Calculated properties

compound & case & functional & remark & result \\
\hline
freestanding (101)-oriented ZrO$_2$ thin film 5 cation layers thick, cut from the ferroelectric orthorhombic Pca2_1 phase & polar axis: c, adsorbates: none & r²SCAN+rVV10 & not checked against measurements; it may have no barrier to the lower form; only metastable & cation sublattice layer spacing L1–L2 (L1 at the positive face of the polarization P) 1.848 Å; cation sublattice layer spacing L2–L3 (L1 at the positive face of the polarization P) 1.719 Å; cation sublattice layer spacing L3–L4 (L1 at the positive face of the polarization P) 1.812 Å; cation sublattice layer spacing L4–L5 (L1 at the positive face of the polarization P) 1.713 Å \\
4-cation-layer unsupported (101) slab of anatase TiO$_2$ (space group I41/amd) & p(2×1), 1 × (3 O → 2 N) per face per 39 Å² cell & r²SCAN+rVV10 & not checked against measurements & interlayer separation Δz between cation planes 1 and 2 (plane 1 at the surface, two-face average) 3.459 Å; interlayer separation Δz between cation planes 2 and 3 (plane 1 at the surface, two-face average) 3.530 Å \\
self-supporting (010)-cut sheet of orthorhombic HfO$_2$ (polar space group Pmn2_1, No. 31) made up of 6 layers of cations & 1 adsorbed H$_2$O per face per 26 Å² surface unit cell, indices based on a 3.4 × 5.1 × 3.8 Å unit cell & r²SCAN+rVV10 & not checked against measurements & interlayer separation Δz between cation planes 1 and 2 (plane 1 at the surface, two-face average) 2.457 Å; interlayer separation Δz between cation planes 2 and 3 (plane 1 at the surface, two-face average) 2.693 Å; interlayer separation Δz between cation planes 3 and 4 (plane 1 at the surface, two-face average) 2.437 Å \\
substrate-free film of 10 cation layers cut parallel to (11$\bar{2}$0) from a wurtzite-type AlN crystal (P63mc) & 27 Å² surface cell, 4 H$_2$O added to each of the top and bottom faces & r²SCAN+rVV10 & not checked against measurements & interlayer separation Δz between cation planes 1 and 2 (plane 1 at the surface, two-face average) 2.275 Å \\
a free-standing (0001) film of 6 cation layers cut from wurtzite (P63mc) GaN & 2×2 cell, with 2 × (OH⁻ added on the positive face and H⁺ added on the negative face) per 35 Å² cell & r²SCAN+rVV10 & not checked against measurements & cation sublattice layer spacing L1–L2 (L1 at the positive face of the polarization P) 2.693 Å; cation sublattice layer spacing L2–L3 (L1 at the positive face of the polarization P) 2.573 Å; cation sublattice layer spacing L3–L4 (L1 at the positive face of the polarization P) 2.578 Å; cation sublattice layer spacing L4–L5 (L1 at the positive face of the polarization P) 2.577 Å; cation sublattice layer spacing L5–L6 (L1 at the positive face of the polarization P) 2.582 Å \\
10-cation-layer free-standing (110) slab of NaCl-type ZnO (Fm-3m) & (2×2) surface cell of 51 Å², 5 H$_2$O adsorbed per side & r²SCAN+rVV10 & not checked against measurements & interlayer separation Δz between cation planes 1 and 2 (plane 1 at the surface, two-face average) 1.661 Å; interlayer separation Δz between cation planes 2 and 3 (plane 1 at the surface, two-face average) 1.447 Å; interlayer separation Δz between cation planes 3 and 4 (plane 1 at the surface, two-face average) 1.534 Å; interlayer separation Δz between cation planes 4 and 5 (plane 1 at the surface, two-face average) 1.491 Å; interlayer separation Δz between cation planes 5 and 6 (plane 1 at the surface, two-face average) 1.518 Å \\